DFT results

[PET-OMAD-S (machine-learned potential)] rhombohedral Pb2ZrNbO6 [R3m, rhombohedral], Au on the Pb site (AuPb) (site 1 of 2), 1/8 substitution: substitution energy = -0.35 eV
[DFT-HSE06] trigonal Pt2ZnGe2(11-20) slab [P-3m1, trigonal], 8.6-Å-thick slab: work function = 4.49 eV
[MACE-MPA-0 (machine-learned potential)] hexagonal ordered Sc2In0.5Al0.5(11-20) slab [P-6m2, hexagonal], 7.4-Å-thick slab: surface energy = 1.12 J/m²
[DFT-PBEsol] orthorhombic BaO8Cl2 [Fddd, orthorhombic], F on the O site (FO) (2-fold site), 1/32 substitution: net spin moment of the cell = 1 μB, largest spin moment on one atom = 0.292 μB
[DFT-r2SCAN] rhombohedral BaCa6(10-10) slab [R-3, rhombohedral], 4.7-Å-thick slab (remark: doubtful: it includes the strain energy of another functional's geometry): surface energy = 0.50 J/m²
[DFT (LDA)] tetragonal ordered W0.75Mo0.25 [I4/mmm, tetragonal], neutral vacant W site (VW) (site 3 of 3), 32-site supercell: density of states within about 0.4 eV of the Fermi level = 0.550 states/eV per atom
[DFT-r2SCAN] trigonal ordered Ga0.5Al0.5P [P3m1, trigonal]: lattice constant a = 3.852 Å, lattice constant c = 6.345 Å
[DFT-HSE06] hexagonal CaCu2Ge(10-10) slab [P63/mmc, hexagonal], 7.1-Å-thick slab (remark: doubtful: it includes the strain energy of another functional's geometry): surface energy = 1.10 J/m²
[DFT-r2SCAN] Hf3VIr12 [P4/mmm], Pd substituting for Ir (site 2 of 5), 1 in 24: substitution energy = 0.57 eV
[N12] monoclinic MnPt4Fe2Co3 [P2/m, monoclinic]: magnetic moment = 1.51 μB per atom
[DFT-HSE06] rhombohedral Ta2NbWC4(11-20) slab [R3m, rhombohedral], 4.7-Å-thick slab (remark: doubtful: it includes the strain energy of another functional's geometry): surface energy = 3.36 J/m²
[DFT-HSE06] orthorhombic Mg2PtPd [Cmmm, orthorhombic], neutral vacant Pt site (VPt), 32 atoms per supercell, pure elements as reference (remark: doubtful: it includes the strain energy of another functional's geometry): formation energy = 2.37 eV
[DFT-HSE06] Pt3Ag5 [R-3m], neutral Ag vacancy (site 3 of 3), 32-atom cell, Pt-rich (remark: doubtful: it includes the strain energy of another functional's geometry): formation energy = 0.64 eV
[DFT-HSE06] tetragonal Hg2ZnTe3(100) slab [I-4m2, tetragonal], 11.2-Å-thick slab: theoretical smallest direct gap = 1.322 eV
[TM] monoclinic ZrWMoN2(010) slab [Cc, monoclinic], 7.8-Å-thick slab (remark: doubtful: it includes the strain energy of another functional's geometry): surface energy = 2.77 J/m²
[DFT-HSE06] triclinic CaCO3 [P-1, triclinic]: lattice constant a = 3.854 Å, lattice constant b = 5.045 Å, lattice constant c = 6.640 Å, density = 2.706 g/cm³, mean distance to the nearest neighbour = 1.491 Å, shortest distance between two atoms = 1.272 Å; vs observed: CaCO3 (trigonal (marble), R-3c): density = 2.71 g/cm³